[r²SCAN+U] Cs2FeF7 in No. 139: formation energy per atom = -2.37 eV atom⁻¹
[DFT-r2SCAN] LuPt2Zn in No. 225: formation energy per atom = -0.94 eV atom⁻¹
[DFT-r2SCAN] GaZrS2 in No. 194: formation energy per atom = -1.14 eV atom⁻¹
[DFT-r2SCAN] AlB2-type uranium disilicide: incompressibility = 106 GPa
[optB86b-vdW] IrSeI in No. 12: V/N = 25.0 Å3/atom
[DFT-r2SCAN] CsV4Sb12 in No. 204, ISPIN = 1: V/N = 26.1 Å3/atom
[DFT-r2SCAN] LiCa2Si2 in P4/mbm: calculated VBM–CBM gap = 0.00 eV
[r²SCAN+rVV10] Cs2ThBr6 in No. 225: V/N = 38.1 Å3/atom